Simulation summary

DFT-PBEsol gives rhombohedral ordered Si₁.₅Ge₁.₅N₄ in R3̄m, No. 166 a minimum optical phonon frequency ω_min at the Γ point (imaginary modes negative) of 220.0 1/cm, an average high-frequency dielectric constant of 6.037, a mean long-wavelength refractive index of 2.457 and an optical birefringence (extraordinary minus ordinary) of 0.047.
DFT (r2SCAN) gives trigonal BiTlMgCl₆ in P312, No. 149 (+2.4% (112̄0) biaxial strain) a unit-cell edge length a of 6.913 angstrom, a c-axis lattice parameter of 7.111 angstrom, a D_calc of 3.763 g/cm3, an average nearest-neighbor distance of 2.629 angstrom, a shortest center-to-vertex distance in the Bi coordination polyhedron of 2.718 angstrom and a maximum first-shell Bi–neighbour separation r_max of 2.745 angstrom.
DFT (r2SCAN) gives orthorhombic MoNb₃CN₂ in Imm2, No. 44 a calculated VBM–CBM gap of 0.0 eV.
DFT (LDA) gives rhombohedral As₂S₂Se in R3̄m, No. 166 a bulk modulus K of 48 GPa.